{"formula": "clean (111) surface of copper", "case": "O atom (in C10H14CuO4; bonded to C and Cu; one of 2 alike) of the adsorbed product of the step Cu(acac)2 → Cu(acac)* + acac*, surface coverage 1.14 nm⁻²", "xc": "r²SCAN ΔSCF on r²SCAN+rVV10 geometries", "remark": "not checked against measurements; the product may have lower forms", "XPS chemical shift of O 1s vs. O bonded to 2 H in H2O(g) (adsorbate-free surface work function added) [eV]": -4.09, "initial-state O 1s binding energy shift (vs. O bound to 2 H in gaseous H2O, work function of the adsorbate-free surface added) [eV]": 0.77, "final-state (FS) term of the O 1s CLS (ref. O bound to 2 H in H2O gas, adsorbate-free surface WF added) [eV]": -4.86}
{"formula": "a rearranged form of amorphous InGaZnO4 with OH, after adsorbing 5.2 HCl per nm²", "case": "1.16 nm² cell", "xc": "r²SCAN+rVV10", "remark": "a rebuilt layer, which a real surface needn't reach; one patch of a glass that a learned potential made", "average H–O bond length of added H bonded to 1 O [angstrom]": 0.988}
{"formula": "monoclinic ZrO2", "sg": "P21/c", "case": "Nb on Zr's site next to Y on Zr's site, charge 0, atom: O with 1 Nb at 1.89 Å, 1 Zr at 2.20 Å and 1 Y at 2.24 Å, 1.9 Å from the defect", "xc": "r2SCAN", "net Bader charge on O in the ground state [e]": -1.22, "Bader charge difference Δq of O (defective minus pristine crystal) [e]": 0.08}
{"formula": "CCCHCHCHCO on Ir(100)", "xc": "rev-vdW-DF2", "Bader net charge Q_ads [e]": -1.06, "adsorption-induced work function change at a coverage of one adsorbate per 1.19 nm² [eV]": -0.69, "highest harmonic vibrational frequency of the adsorbate [cm⁻¹]": 3049}
{"formula": "HfO2/SiO2/Si(001)", "case": "Si atom (bonded to 1 H at 1.60 Å, 2 O at 1.67 to 1.75 Å and 2 Si at 2.32 to 2.38 Å; bonded to the added H; 0.5 Å into the Si from the Si/SiO2 interface at the channel's upper face) at interstitial H (charge -1; 0.9 Å into the Si from the Si/SiO2 interface at the channel's upper face) in a stack", "xc": "r²SCAN ΔSCF on HSE06 geometries", "remark": "atoms' shifts narrowly missed their lab check; one small model of the interface; the frozen core made Si's shifts 12% too large in test molecules", "Si 2p core-level shift relative to the same atom in the defect-free structure [eV]": -1.15}
{"formula": "alpha-aluminum oxide", "sg": "R-3c", "case": "Tc_Al, μ_tot(q = +1) = 3 μB, μ_tot(q = 0) = 2 μB", "xc": "DD-r²SCAN", "remark": "such values missed their lab check", "vertical photoluminescence energy for electron capture at charge +1 [eV]": 4.04, "Franck-Condon photoionization energy for electron release from charge 0 [eV]": 6.27, "E_em^vert (h⁺ capture, initial q = 0) [eV]": 3.87, "vertical photoionisation energy for hole release from charge state +1 [eV]": 6.11}
{"formula": "La-substituted Pbca ZrO2 (6.25% of cation sites) carrying both compensating (1.56%) and uncompensated (3.12%) vacancies on the O sublattice", "case": "σ = 0, single SQS configuration, Zr30La2O61", "xc": "HSE06 on r²SCAN+rVV10 geometries", "remark": "not checked against measurements", "HOMO offset relative to the polar orthorhombic Pca2_1 phase, with levels aligned at the anions [eV]": -0.03, "CBO with respect to the polar Pca21 phase, aligned at the anions [eV]": 0.11}
{"formula": "reaction W((CH3)3CN)2(N(CH3)2)2(g) + 3 SiH2I2(g) → WSi2(s) + 2 CH3C(CH2)CH3(g) + 2 CH3NCH2(g) + SiI2(g) + 2 NH3(g) + 4 HI(g)", "xc": "r²SCAN+rVV10//rev-vdW-DF2", "remark": "this method missed its lab check, putting depositions too far uphill", "ΔE_rxn (electronic) [eV]": 5.82, "reaction free energy at 200 °C with each gas at 1 bar [eV]": 0.58, "reaction free energy at 300 °C with each gas at 1 bar [eV]": -0.43, "reaction free energy at 400 °C with each gas at 1 bar [eV]": -1.44}
{"formula": "a 6-layer stack of BN in Ab Ca Ab Ca Ab Bc stacking", "case": "sites lettered from the bottom, anions in capitals", "xc": "optB86b-vdW", "remark": "not checked against measurements", "interlayer gap d between layers 1 and 2 from the bottom, measured between facing atomic planes [angstrom]": 3.255, "interlayer gap d between layers 2 and 3 from the bottom, measured between facing atomic planes [angstrom]": 3.246, "interlayer gap d between layers 3 and 4 from the bottom, measured between facing atomic planes [angstrom]": 3.246, "interlayer gap d between layers 4 and 5 from the bottom, measured between facing atomic planes [angstrom]": 3.247, "interlayer gap d between layers 5 and 6 from the bottom, measured between facing atomic planes [angstrom]": 3.258}
{"formula": "ferroelectric orthorhombic hafnia", "case": "Ta_Hf, charge 0, spin 1/2, about C1 symmetry, nucleus: Hf with 7 O at 2.04 to 2.25 Å, 3.52 Å from the atom with the most spin", "xc": "r²SCAN on HSE06 geometries", "remark": "hardly checked against measurements for such a metal; the electron may be partly the host's own; the isotropic part lacks core polarization", "¹⁷⁷Hf isotropic hyperfine parameter a_iso [MHz]": 10.7, "¹⁷⁷Hf anisotropic hyperfine parameter b (A∥ = a + 2b) [MHz]": -0.32}
{"formula": "6-layer WS2 multilayer stacked AbA BcB CaC AbA CaC BcB from the bottom up", "case": "anion positions in capital letters, lowest atomic plane first", "xc": "rev-vdW-DF2", "remark": "not checked against measurements", "fixed lattice constant (a = a_monolayer) [angstrom]": 3.170, "Δφ (electrostatic potential in vacuum, above minus below) [mV]": -61.0, "out-of-plane 2D polarisation (positive upwards) [pC/m]": -0.540}
{"formula": "oxalic-acid wet-etch step that breaks the Zn-O bond of Zn(OH)(H2O)2-OIn(OH)2(H2O) in water (cluster model of an IGZO- or ITO-type oxide of In, Ga, Zn or Sn)", "case": "pathway with the entering group first bound to the metal, at 1 M etchant with 3 more explicit waters", "xc": "LC-ωPBE-D3(BJ)/SMD//B3LYP-D4", "remark": "this method missed its lab check; the metal has fewer neighbors than in many solids, so may react far more easily than its film; the metal may hold too few waters; ωB97M-V's barriers on metals are below measured ones; forms with a further bridge, which can be much lower, were left out", "ΔG‡ at 25 °C (maximum rise in G from the reactants or any prior minimum) [kJ/mol]": 32.3, "per-bond log10 TST rate (rate in s⁻¹) for 1 M etchant at T = 25 °C": 7.1}
{"formula": "hydroxylated (101) face of α-cristobalite SiO2 with 4.9 OH nm⁻² present as single silanols", "case": "band of the antisymmetric Mo-Cl stretch of Cl bonded to Mo (the lower in wavenumber of 2 such; one mode per cell) at the reacting site before the step O-MoCl4* + AlMe3 → O-MoMeCl3* + AlMe2Cl (earlier: MoCl5 binds at O-H and loses Cl as HCl), 1.6 nm² supercell", "xc": "PBEsol", "avg. bond length (stretching bonds) [angstrom]": 2.277}
{"formula": "TiN", "sg": "Fm-3m", "case": "cleavage through a sheet of Cl on N sites in the (100) plane, 2.79 Cl per nm² or 1 per 4 primitive cells of the plane, neutral cell, cut between atomic planes 2.12 Å apart, with Ti and N outermost on both sides", "xc": "r²SCAN+rVV10 on r²SCAN geometries", "remark": "not checked against measurements", "change in unrelaxed cleavage energy per Cl atom with respect to the pristine crystal [eV]": -1.49, "peak cohesive stress in unrelaxed cleavage, approximated by the stress at r2SCAN's peak-stress opening [GPa]": 28.1, "relative change in cohesive strength vs. the pure crystal (estimated at the r2SCAN peak-stress separation) [%]": -17.2}
{"formula": "adsorbed H atom on H-precovered Rh(211), precoverage 11.2 × 10¹⁴ cm⁻²", "case": "1.78 nm² surface supercell", "xc": "r²SCAN+rVV10//rev-vdW-DF2", "remark": "the same calculation in rev-vdW-DF2 missed its lab check on clean surfaces; the slab's lower magnetic state isn't used; the clean surface's cell may differ in width", "change in adsorbate binding energy from the clean surface (positive = weakened, negative = strengthened) [eV]": 0.11}
{"formula": "the gas-phase protolysis MoF5 + HN(CH3)2 → Mo(N(CH3)2)F4 + HF", "xc": "transition-state theory with Eckart tunneling on PBE0-D3(BJ)//ωB97X-D3(BJ)", "remark": "the same calculation in ωB97M-V missed its lab check on rates; overstated, as the saddle lies below the reactants", "log₁₀ of the rate coefficient in cm³ molecule⁻¹ s⁻¹ at 100 °C in the high-pressure limit": -13.0, "log₁₀ of the rate coefficient in cm³ molecule⁻¹ s⁻¹ at 200 °C in the high-pressure limit": -13.4, "log₁₀ of the rate coefficient in cm³ molecule⁻¹ s⁻¹ at 300 °C in the high-pressure limit": -13.6, "log₁₀ of the rate coefficient in cm³ molecule⁻¹ s⁻¹ at 400 °C in the high-pressure limit": -13.7}
{"formula": "hexagonal lanthana", "sg": "P-3m1", "case": "Zn_La, charge +1, spin 1, about Cs symmetry, nucleus: Zn with 4 O at 2.00 to 2.09 Å, part of the defect, 3.34 Å from the atom with the most spin", "xc": "DD-PBE0 on HSE06 geometries", "remark": "a lower, rearranged state exists", "zinc-67 nuclear quadrupole coupling constant (NQCC) [MHz]": 21.7, "atomic spin population (Voronoi partitioning) [electrons]": -0.005}
{"formula": "aqueous cleavage of the Sn-O bond of Sn(CH3)(OH)2-OSn(OH)2CH3 (a cluster model of a tin-oxo resist) by two HF", "case": "3 additional H2O treated explicitly, pre-associated etchant at 1 mol dm⁻³, initial addition of the new group to the metal as an alternative to the lowest route found", "xc": "LC-ωPBE-D3(BJ)/SMD//B3LYP-D4", "remark": "this method missed its lab check; the metal has fewer neighbors than in many solids, so may react far more easily than its film; the metal may hold too few waters; ωB97M-V's barriers on metals are below measured ones; forms with a further bridge, which can be much lower, were left out", "ΔG‡ at 25 °C (maximum rise in G from the reactants or any prior minimum) [kJ/mol]": 37.5}
{"formula": "H_i in a-In-Ga-O (In:Ga = 1:2)", "case": "180-atom supercell, sample 2, E_F at the CBM, referenced to ½H2", "xc": "HISS", "remark": "a learned potential made the glass; the activation energy is too high, to judge by measurements", "formation plus migration energy for long-range diffusion, from the lowest-energy site, charge state +1 [eV]": 0.78}
{"formula": "a Ga vacancy near the interface of SiO2 on the polar faces of Al0.25Ga0.75N", "case": "1.2 Å into the Al0.25Ga0.75N from interface 2, the N face, (000-1), of Al0.25Ga0.75N against SiO2, at a site bonded to 4 N", "xc": "HSE06", "remark": "one site in one model; the defect moves or rebonds away from this site; includes a wider rearrangement of the stack; not converged with the cell's size; this method missed its lab check; includes rebonding", "ΔQ (+1/-2) [amu^½ Å]": 23.6}
{"formula": "magnesium oxide", "sg": "Fm-3m", "case": "Ge_Mg, charge +1, spin 1/2, about Oh symmetry, nucleus: Mg with 6 O at 2.07 to 2.13 Å, 3.01 Å from the atom with the most spin, mean of 12 alike", "xc": "PBEsol on HSE06 geometries", "remark": "this charge is never the stable one; the isotropic part lacks core polarization", "²⁵Mg isotropic hyperfine coupling constant [MHz]": 0.26, "anisotropic ²⁵Mg hyperfine coupling constant b (A∥ = a + 2b) [MHz]": -0.08}
{"formula": "amorphous oxide of In and Zn in the atomic ratio 2:1", "case": "O atom (bonded to 3 In and 1 Zn; 2.91 Å from the defect) at an O vacancy holding one H (charge +1; as H on metal; the missing O was bonded to 3 In and 1 Zn; nearest metals In at 2.1 Å, In at 2.2 Å, In at 2.5 Å, Zn at 2.7 Å and In at 3.6 Å)", "xc": "r2SCAN", "remark": "not checked against measurements; a learned potential made the glass; includes a lasting rearrangement of the glass; without the cell's charged background, about 0.2 eV higher per unit of positive charge; with the core hole its sign may differ", "initial-state ΔBE(O 1s) vs. the O mean in the defect-free film [eV]": -0.11, "O 1s BE shift (initial state only, same atom, defective minus pristine) [eV]": 0.08}
{"formula": "a Si dangling bond (backed by one Ge, one O and one Si) near the interface of HfO2/SiO2 on Si0.5Ge0.5(001) strained to Si", "case": "0.4 Å into the Si0.5Ge0.5 from interface 4, the lower (001) face of Si0.5Ge0.5 against SiO2, total charge 0, reaction: Si-H + HF → Si-F + H2", "xc": "r²SCAN+rVV10", "remark": "one path at one site in one model; not checked against measurements", "E_a (forward) [eV]": 1.61, "barrier height for the reverse reaction [eV]": 2.59, "energy difference between final and initial states, E_f − E_i [eV]": -0.98}
{"formula": "the reaction SiBr3I* → SiBr3* + I* on Mo/Si-terminated tetragonal MoSi2(110)", "xc": "harmonic transition-state theory on r²SCAN+rVV10//rev-vdW-DF2", "remark": "the same calculation in rev-vdW-DF2 missed its lab check on barriers; the barrier may be too low, as DFT didn't follow the whole path", "log₁₀ of the forward rate constant k_f (s⁻¹) at 200 °C": 9.0, "log₁₀ of the forward rate constant k_f (s⁻¹) at 300 °C": 9.6, "log₁₀ of the forward rate constant k_f (s⁻¹) at 400 °C": 10.0, "log10 of the reverse rate coefficient in s⁻¹ per surface site at 300 °C, for unit coverages of the reacting species": 4.0, "common logarithm of the reaction probability per molecule striking the surface from the gas at 300 °C": 0.0}